{"compound": "overall reaction WOCl4(g) + (4/3) NH3(g) → W(s) + (2/3) N2(g) + (1/2) O2(g) + 4 HCl(g)", "method": "ωB97M-V with measured sublimation enthalpies", "remark": "this method missed its lab check", "ΔH(298 K) of reaction [eV]": 3.36}
{"compound": "ordered Mg0.125Zn0.875Se", "space_group": "F-43m, cubic", "system": "Zn-site Rh, an ordered alloy, on the 4b site with 4 Se neighbours at a mean 2.47 Å, in the growth that favours it most, with chemical potentials relative to the elements of -0.02 eV for Rh and -0.85 eV for Zn", "method": "r2SCAN with HSE06 band edges", "remark": "not checked against measurements", "defect formation energy at the valence band maximum (q = +2) [eV]": 0.88, "defect formation energy at the valence band maximum (q = +1) [eV]": 1.03, "defect formation energy at the valence band maximum (q = 0) [eV]": 1.58, "defect formation energy at the valence band maximum (q = -1) [eV]": 3.64, "defect formation energy at the valence band maximum (q = -2) [eV]": 6.88, "energy of defect formation with the Fermi level at the gap centre [eV]": 1.58}
{"compound": "reaction Ti(N(CH3)2)2Cl2* + Si* → Ti(N(CH3)2)2Cl* + SiCl* on Si-terminated C54-TiSi2(111) precovered with 8.8 Si per nm²", "system": "1.82 nm² cell", "method": "rev-vdW-DF2", "remark": "this method missed its lab check on clean surfaces' barriers; the search may have missed a lower arrangement of the layer; the barrier may be too low, as DFT didn't follow the whole path", "activation barrier with respect to the separately adsorbed reactants [eV]": 0.19}
{"compound": "reaction CH4* → CH3* + H* on Ni-terminated δ-Ni2Si(100) (axes b < a < c) precovered with 7.6 CH3 per nm²", "system": "1.05 nm² cell", "method": "rev-vdW-DF2", "remark": "this method missed its lab check on clean surfaces' barriers; the layer rearranges into a higher form than its reference, and a lower one may exist; the search may have missed a lower arrangement of the layer", "Ea from the adsorbed reactant [eV]": 1.88, "reverse Ea relative to isolated adsorbed products [eV]": 0.26, "transition-state energy referenced to the vapour-phase reactant [eV]": 1.75, "TS energy shift, covered minus clean surface, gas-referenced [eV]": 1.18}
{"compound": "Ga on Si's site near the interface of Si3N4 on the polar faces of Al0.25Ga0.75N", "system": "5.6 Å into the amorphous Si3N4 from interface 1, the metal face, (0001), of Al0.25Ga0.75N against Si3N4, at a site bonded to 4 N", "method": "HSE", "remark": "one site in one model; shallow levels aren't counted; includes a wider rearrangement of the stack", "lowest-energy charge state with the Fermi level at the Al0.25Ga0.75N valence band edge [e]": 1, "q(EF = E_CBM), Al0.25Ga0.75N [e]": -1}
{"compound": "slab of GaN(10-10) with one NH2 adsorbed at each top-layer Ga site and one H at each top-layer N site", "system": "etch step *NH + HF(g) → F (held as an anion, near the surface but with no covalent bond to it) + *NH-H (HF splitting its H-F bond), 0.99 nm² cell", "method": "HSE06-D3(BJ)//r2SCAN+rVV10", "remark": "not checked against measurements; other bonds change too", "energy change on forming the product from the separated reactants [eV]": -1.09}
{"compound": "O vacancy with added 2 H near the interface of amorphous Al2O3 on SnO(001)", "system": "2.7 Å into the SnO from interface 1", "method": "HSE06+D3(BJ)", "remark": "one site in one model; the passivant doesn't stay bonded at the defect; this method missed its lab check", "isotropic Sn-119 hyperfine coupling constant of the atom with the largest spin density, charge state +1 [MHz]": 653.7}
{"compound": "oxygen-vacancy–nitrogen complex near the interface of an amorphous HfO2 film on amorphous SiO2", "system": "2.7 Å into the amorphous HfO2 from interface 1", "method": "r²SCAN", "remark": "one site in one model; includes a wider rearrangement of the stack; a lower structure may be missing; the defect moves or rebonds away from this site; not checked against measurements", "binding energy with respect to atomic N (positive = exothermic binding), q = +2 → +2 [eV]": 1.47}
{"compound": "the gas-phase protolysis MoCl4 + H2O2 → Mo(OOH)Cl3 + HCl", "method": "ωB97M-V//ωB97X-D3(BJ)", "remark": "this method missed its lab check on activation energies", "enthalpy of activation at 298 K (triplet pathway, from separated reactants) [kJ/mol]": 0.9}
{"compound": "O_i in a-In-Ga-O (In:Ga = 1:2)", "system": "Fermi level at the conduction band minimum, against ½O2", "method": "HISS", "remark": "a learned potential made the glass; not checked against measurements, and a related check on crystals missed", "standard deviation of the formation energy over sites, charge state -2 [eV]": 0.34}
{"compound": "monoclinic hafnium dioxide", "system": "O-site S adjacent to Hf-site Zr, charge +1, spin 1/2, on the O site with 3 Hf at a mean 2.08 Å, about C1 symmetry, nucleus: Zr with 6 O at 2.04 to 2.23 Å and 1 S at 2.89 Å, part of the defect, 2.89 Å from the atom with the most spin", "method": "PBEsol on HSE06 geometries", "remark": "this charge is never the stable one; the isotropic part is numerically unsure by about 3 MHz; the isotropic part lacks core polarization", "isotropic hyperfine parameter a for zirconium-91 [MHz]": -3.58}
{"compound": "gas-phase ion-pair formation e⁻ + PH(NEt2)2 → PH(NEt2)⁻ + NEt2⁺ (rearranged) + e⁻", "method": "ωB97M-V//ωB97X-D3(BJ)", "remark": "not checked against measurements", "reaction threshold energy from thermochemistry at 0 K [eV]": 7.17}
{"compound": "SiO2 on the polar faces of GaN", "system": "N atom (bonded to 4 Ga at 1.86 to 1.95 Å; 1.9 Å from the defect's centre; 1.6 Å into the GaN from the interface at the Ga face (0001) of GaN) at a Ga dangling bond (backed by three N) (charge +1; 1.1 Å into the GaN from the interface at the Ga face (0001) of GaN) in a stack", "method": "PBEsol ΔSCF on HSE06 geometries", "remark": "atoms' shifts narrowly missed their lab check; one small model of the interface", "EB(N 1s) − ⟨EB⟩(N 1s inside defect-free GaN) [eV]": 0.47, "ΔE_init(N 1s) relative to the mean binding energy inside defect-free GaN [eV]": 0.33, "core-hole relaxation part of the N 1s chemical shift with respect to the mean line inside the defect-free GaN [eV]": 0.14}
{"compound": "isolated Bi adatom on single-layer MoSe2", "method": "r2SCAN+rVV10", "adatom–Se bond length (shortest) at the lowest-barrier diffusion transition state [angstrom]": 3.56, "vertical distance above the clean surface's outermost atom at the saddle of the minimum-barrier hop [angstrom]": 3.12, "Bader charge at the transition state of the lowest-barrier hop [e]": 0.10, "magnitude of the adatom's Hirshfeld magnetic moment (spin only) at the easiest hop's transition state [μB]": 2.62}
{"compound": "cubic boron nitride", "system": "N-site C adjacent to B-site Mg, charge +1, spin 1/2, about C1 symmetry, nucleus: N with 3 B at 1.52 to 1.53 Å and 1 Mg at 1.93 Å, with the most spin", "method": "PBEsol on HSE06 geometries", "remark": "probably depends on the cell's size", "isotropic part of the nitrogen-14 hyperfine tensor [MHz]": 5.94, "dipolar hyperfine coupling T of ¹⁴N (A∥ = A_iso + 2T) [MHz]": 12.7, "quadrupolar coupling constant CQ for nitrogen-14 [MHz]": -0.79, "atomic spin population (Voronoi partitioning) [electrons]": 0.228}
{"compound": "copper", "space_group": "Fm-3m, cubic", "system": "Br–vacancy complex", "method": "r²SCAN", "remark": "not checked against measurements; the small cell strains the interstitial, raising its energy", "log10 of the vacancy-to-host-atom ratio at which half of the bromine is trapped at 100 °C": -59.8, "log10 of the vacancy-to-host-atom ratio at which half of the bromine is trapped at 400 °C": -32.8, "log10 of the vacancy-to-host-atom ratio at which half of the bromine is trapped at 800 °C": -20.2}
{"compound": "SiO2 (amorphous, dried, strained and exposed Si, free OH: 1.4/nm²)", "system": "N atom (bonded to 2 C and Zr; one of 3 alike) of intact adsorbed Zr(NEtMe)4, coverage 0.69 per nm²", "method": "PBEsol ΔSCF on r2SCAN+rVV10 geometries", "remark": "its lab check passed, but had no case like this; one small patch, and a learned potential made the glass; the surface is metastable, as it has a lower form; at best metastable, as a reacted form is lower", "N 1s binding energy (referenced to the vacuum level of the adsorbate-free surface, calibrated to one measured line) [eV]": 403.38}
{"compound": "α-Al2O3", "space_group": "R-3c", "system": "As on O's site, net spin 0 μB at charge +3 and 1 μB at charge +2, in a metastable form at charge +2", "method": "r²SCAN", "remark": "it has rearranged away from the named sites; one charge is never the lowest (negative U); this method missed its lab check", "transition level ε(3+/2+) measured from the VBM [eV]": 3.56, "transition level ε(3+/2+) measured down from the CBM [eV]": 3.59}
{"compound": "ordered Hf0.5Zr0.5O2", "space_group": "Pc, monoclinic", "system": "Zr-site Al adjacent to an O vacancy, polar orthorhombic phase, Hf and Zr in alternate (001) planes, charge 0, spin 1/2, on the O site with 2 Hf and 2 Zr at a mean 2.19 Å, about C1 symmetry, nucleus: O with 2 Hf at 2.06 to 2.07 Å and 1 Zr at 2.17 Å, 5.12 Å from the atom with the most spin", "method": "r2SCAN on HSE06 geometries", "¹⁷O CQ [MHz]": 1.82, "atomic spin population (Voronoi partitioning) [electrons]": 0.013}
{"compound": "interstitial O near the interface of SiO2 with the ±c faces of 4H-SiC", "system": "7.2 Å into the 4H-SiC from interface 1, the Si face, (0001), of 4H-SiC against SiO2, bonded to 1 C + 2 Si at charge +2, bonded to 4 Si at charge -2", "method": "HSE", "remark": "one site in one model; this method missed its lab check", "Et − Ev (0/-2), 4H-SiC [eV]": 2.52, "0/-2 transition level below the CBM of 4H-SiC [eV]": 0.61, "thermodynamic transition level ε(0/-2) relative to the valence band maximum of amorphous SiO2 [eV]": 4.59, "EC − Et (0/-2, a-SiO2) [eV]": 2.88}
{"compound": "elemental ruthenium", "space_group": "Fm-3m, cubic", "system": "in shear on (111) along [11-2], other stresses relaxed", "method": "r²SCAN", "Cauchy shear stress at 1.4% shear strain [GPa]": 2.12, "Cauchy shear stress at 3.5% shear strain [GPa]": 5.17, "Cauchy shear stress at 7% shear strain [GPa]": 10.5}
{"compound": "AlSb (F-43m) with Cd on 6.25% of the Al sites (1.1×10²¹ cm⁻³)", "system": "periodic array of neutral dopants, at the undoped r2SCAN+rVV10 lattice, no spin-orbit coupling", "method": "TASK on r2SCAN geometries", "remark": "not checked against measurements", "EV − EF [eV]": 0.242, "Fermi level position below the conduction band minimum [eV]": 2.234}
{"compound": "Si2N2O", "system": "recoiling O atom, sinoite structure, axes c < b < a, bonded to 2 Si, 200-atom cell at 0 K, kicked about 3° off [010], 74° from pointing at a bonded neighbour, on a line that passes 1.6 Å from the Si atom 0.4 Å ahead", "method": "r2SCAN molecular dynamics", "remark": "this method missed its lab check in oxides; from the kinematics of one head-on collision with a free atom", "threshold H ion energy for any lasting displacement damage [eV]": 80.7, "threshold He ion energy for any lasting displacement damage [eV]": 28.1, "threshold B ion energy for any lasting displacement damage [eV]": 18.7, "threshold F ion energy for any lasting displacement damage [eV]": 18.1, "threshold Ar ion energy for any lasting displacement damage [eV]": 22.0, "threshold As ion energy for any lasting displacement damage [eV]": 31.0}
{"compound": "Al7BN8", "space_group": "Cm, monoclinic", "system": "Ni interstitial, an ordered alloy", "method": "DD-RSH-CAM", "remark": "a lower state may be missing; less sure for a partly filled d or f shell; this method missed its lab check", "transition level ε(2+/+) measured from the VBM [eV]": 1.93, "transition level ε(2+/+) measured down from the CBM [eV]": 3.96, "transition level ε(+/0) measured from the VBM [eV]": 3.83, "donor ionization energy (+/0) [eV]": 2.07}
{"compound": "bare monoclinic ZrO2(-111)", "system": "band of the C-H stretch of CH3 bonded to N (the lower in wavenumber of 2 such; one mode per cell) at the reacting site after the step SiMe3(NMe2) → SiMe3* + NMe2*, 1.3 nm² cell", "method": "GGA-PBEsol", "remark": "such values missed their lab check in r2SCAN+rVV10; the product may have lower forms", "harmonic wavenumber [cm-1]": 2655}
{"compound": "stepped Al(100) surface with a single Mg adatom at a close-packed step", "method": "GGA-PBEsol", "ΔE(terrace → step foot) [eV]": -0.291}
{"compound": "a single Zn adatom at a B step (with a triangular microfacet) of Au(111)", "method": "r2SCAN+rVV10", "remark": "this method missed its lab check on metal adatoms", "E_ads at the step foot (vs. free atom, negative = bound) [eV]": -2.100}
{"compound": "rutile GeO2 (P42/mnm) containing 7.5×10²⁰ cm⁻³ substitutional Ce on Ge sites (2.08% site fraction)", "system": "periodic array of neutral dopants, at the undoped r2SCAN lattice, site symmetry mmm, no spin-orbit coupling", "method": "LAK on r2SCAN geometries", "remark": "not checked against measurements; another form is close in energy, and other methods may prefer it", "number of free carriers per dopant atom in the host bands": 0.00}
{"compound": "2H-aluminium nitride", "system": "Al-site Be adjacent to Al-site Ge, charge +1, spin 1/2, about C1 symmetry, nucleus: Al with 4 N at 1.86 to 1.90 Å, 1.88 Å from the atom with the most spin", "method": "r2SCAN on HSE06 geometries", "remark": "the isotropic part lacks core polarization", "isotropic hyperfine parameter a for ²⁷Al [MHz]": -28.4, "axial part b of the aluminum-27 hyperfine interaction (A∥ = A_iso + 2b) [MHz]": 0.88}
{"compound": "Ni(Me-amd)2 adsorbed on Al/Ni-terminated NiAl(110) precovered with 11.0 H per nm²", "system": "1.64 nm² cell, Me-amd: N,N'-dimethylacetamidinate", "method": "optB88-vdW//rev-vdW-DF2", "remark": "the same calculation in rev-vdW-DF2 missed its lab check on clean surfaces", "adsorption energy, with more negative values meaning stronger binding [eV]": -3.58, "adsorption energy relative to that on the clean surface (positive = destabilized) [eV]": -0.08}
{"compound": "clean Si(111)-(2×2) adatom surface", "system": "band of the antisymmetric Si-H stretch of SiH2 bonded to two Si (one mode per cell) at the reacting site after the step Si2H6(g) → Si2H5* + H* (at an adatom and the nearest rest atom (bare Si and bare Si)), 1.5 nm² cell", "method": "r2SCAN+rVV10", "remark": "not checked against measurements; the product may have lower forms", "IR intensity per cell with the field normal to the surface [km/mol]": 0.8}
{"compound": "the reaction Ir(MeCp)(cod)* → Ir(cod)* + (MeCp)* on Ir(211) precovered with 7.7 NH per nm²", "system": "1.82 nm² cell, cod: 1,5-cyclooctadiene", "method": "rev-vdW-DF2", "remark": "this method missed its lab check on clean surfaces' barriers; it binds differently on the clean surface", "TS energy shift, covered minus clean surface, gas-referenced [eV]": 3.81}